{"formula": "OH- and H-passivated Si(100)-(2×1) with one of each on every dimer and the OH groups lined up on a single side of the row", "case": "reaction O-[C3H9Si]* + Ru(EtCp)2 → O-Ru(EtCp)* + [C3H9Si]EtCp (Ru(EtCp)2 = bis(ethylcyclopentadienyl)ruthenium) at a full inhibitor layer of (dimethylamino)trimethylsilane (bound by SiMe3(NMe2) + H* → SiC3H9* + C2H7N; 3.4 per nm²), lateral cell area 1.18 nm², under 10 Pa of gas", "xc": "transition-state theory on rev-vdW-DF2//r2SCAN+rVV10", "remark": "not checked against measurements; from a constrained structure, not a true saddle; with estimated vibrations", "log10 of the reaction probability at 250 °C": -66.9}
{"formula": "gas-phase oxidative addition Ir(MeCp) + H2O → IrH(MeCp)(OH)", "xc": "transition-state theory with Eckart tunneling on ωB97M-V//ωB97X-D3(BJ)", "remark": "this method missed its lab check on rates; needs a change of spin, so may be far slower; overstated, as the saddle lies below the reactants; may be far slower at low pressure; strong spin-orbit coupling is left out", "high-pressure-limit log₁₀(reaction efficiency per collision) on the singlet PES at 100 °C": 0.0, "high-pressure-limit log₁₀(reaction efficiency per collision) on the singlet PES at 200 °C": -0.2, "high-pressure-limit log₁₀(reaction efficiency per collision) on the singlet PES at 300 °C": -0.7, "high-pressure-limit log₁₀(reaction efficiency per collision) on the singlet PES at 400 °C": -1.3}
{"formula": "the gas-phase abstraction TiI4 + H → TiI3 + HI", "xc": "transition-state theory with Eckart tunneling on ωB97M-V//ωB97X-D3(BJ)", "remark": "not checked against measurements", "common logarithm of the limiting high-pressure reaction probability per collision at 100 °C": -2.3, "common logarithm of the limiting high-pressure reaction probability per collision at 200 °C": -2.1, "common logarithm of the limiting high-pressure reaction probability per collision at 300 °C": -1.9, "common logarithm of the limiting high-pressure reaction probability per collision at 400 °C": -1.8}
{"formula": "a-Al2O3 (7.2 OH/nm²)", "case": "reaction Mo(C6H6)2 → Mo(C6H6)* + C6H6 at a full inhibitor layer of acetic acid (bound by AcOH + OH* → C2H3O2* + H2O; 5.4 per nm²), less one molecule per cell,, lateral cell area 1.11 nm², under 10 Pa of gas", "xc": "transition-state theory on r2SCAN+rVV10", "remark": "not checked against measurements; a lower path may exist; a structure isn't fully relaxed; an unconfirmed saddle; one patch of a glass that a learned potential made; the reference layer relaxed to a lower form; the slab has a lower form; with estimated vibrations", "log10 of the reaction probability at 250 °C": -22.7}
{"formula": "gas-phase reaction Ru(chd)(CO)2 + Si(OH)(NH2)3 → RuH(OSi(NH2)3)(chd)(CO)2", "case": "second reactant: a molecular model of a silanol on nitride; surface modeled: silicon nitride; chd: 1,3-cyclohexadiene", "xc": "transition-state theory with Eckart tunneling on ωB97M-V//ωB97X-D3(BJ)", "remark": "not checked against measurements; part of the path wasn't followed, so the barrier may be higher", "common logarithm of the limiting high-pressure reaction probability per collision at 100 °C": -17.3, "common logarithm of the limiting high-pressure reaction probability per collision at 200 °C": -15.2, "common logarithm of the limiting high-pressure reaction probability per collision at 300 °C": -13.8, "common logarithm of the limiting high-pressure reaction probability per collision at 400 °C": -12.8}
{"formula": "non-crystalline Si3N4 with 4.3 surface NH2 and 4.3 surface NH per square nanometer", "case": "reaction N-H* + TiBr4 → N-TiBr3* + HBr, lateral cell area 1.16 nm², under 10 Pa of gas", "xc": "transition-state theory on HSE06-D3(BJ)//r2SCAN+rVV10", "remark": "r2SCAN+rVV10 missed its lab check on sticking probabilities; its edge-sharing tetrahedra may be unusually reactive; one patch of a glass that a learned potential made; the saddle may be that of another motion; the slab has a lower form", "log10 of the reaction probability at 250 °C": 0.0}
{"formula": "Ru (0001), bare", "case": "reaction RuO4 → RuO3* + O*, lateral cell area 1.01 nm², under 10 Pa of gas", "xc": "transition-state theory on rev-vdW-DF2//r2SCAN+rVV10", "remark": "this method missed its lab check on sticking probabilities; a higher saddle may lie on the way; a lower, reacted state exists; other bonds change too; the path was followed in a higher electronic state", "log10 of the reaction probability at 250 °C": 0.0}
{"formula": "vapor-phase ligand metathesis of TaF5 with SiH2I2 giving TaF4I and SiH2FI", "xc": "transition-state theory with Eckart tunneling on ωB97M-V//ωB97X-D3(BJ)", "remark": "not checked against measurements", "common logarithm of the limiting high-pressure reaction probability per collision at 100 °C": -11.1, "common logarithm of the limiting high-pressure reaction probability per collision at 200 °C": -9.9, "common logarithm of the limiting high-pressure reaction probability per collision at 300 °C": -9.1, "common logarithm of the limiting high-pressure reaction probability per collision at 400 °C": -8.5}
{"formula": "bare (100) face of TiN", "case": "reaction Mo(PhEt)2 → C16H19Mo* + H* (by C-H scission, on the surface's metal atoms; Mo(PhEt)2 = bis(ethylbenzene)molybdenum) at a full inhibitor layer of pyridine (bound by pyridine → C5H4N* + ½ H2; 4.5 per nm²), lateral cell area 1.78 nm², under 10 Pa of gas", "xc": "transition-state theory on optB88-vdW//r2SCAN+rVV10", "remark": "not checked against measurements; a structure isn't fully relaxed; its electronic state is in doubt; other bonds change too; the inhibitors move aside, over an unknown barrier; with estimated vibrations", "log10 of the reaction probability at 250 °C": -22.3}
{"formula": "gas-phase reaction HCl + Si(OSiH3)3 → H + SiCl(OSiH3)3", "case": "second reactant: a molecular model of an E′ centre, which is a threefold Si with an unpaired electron; surface modeled: silica", "xc": "transition-state theory with Eckart tunneling on ωB97M-V//ωB97X-D3(BJ)", "remark": "not checked against measurements", "common logarithm of the limiting high-pressure reaction probability per collision at 100 °C": -9.4, "common logarithm of the limiting high-pressure reaction probability per collision at 200 °C": -8.2, "common logarithm of the limiting high-pressure reaction probability per collision at 300 °C": -7.4, "common logarithm of the limiting high-pressure reaction probability per collision at 400 °C": -6.9}
{"formula": "gas-phase reaction CH3CH2OH + SiCl(OSiH3)3 → HCl + Si(OSiH3)3(OCH2CH3)", "case": "second reactant: a molecular model of a chloride; surface modeled: silica", "xc": "transition-state theory with Eckart tunneling on ωB97M-V//ωB97X-D3(BJ)", "remark": "not checked against measurements", "common logarithm of the limiting high-pressure reaction probability per collision at 100 °C": -14.3, "common logarithm of the limiting high-pressure reaction probability per collision at 200 °C": -12.9, "common logarithm of the limiting high-pressure reaction probability per collision at 300 °C": -11.9, "common logarithm of the limiting high-pressure reaction probability per collision at 400 °C": -11.2}
{"formula": "the gas-phase protolysis MoCl5 + HN(CH3)2 → Mo(N(CH3)2)Cl4 + HCl", "xc": "transition-state theory with Eckart tunneling on ωB97M-V//ωB97X-D3(BJ)", "remark": "this method missed its lab check on rates", "common logarithm of the limiting high-pressure reaction probability per collision at 100 °C": -8.4, "common logarithm of the limiting high-pressure reaction probability per collision at 200 °C": -7.9, "common logarithm of the limiting high-pressure reaction probability per collision at 300 °C": -7.5, "common logarithm of the limiting high-pressure reaction probability per collision at 400 °C": -7.1}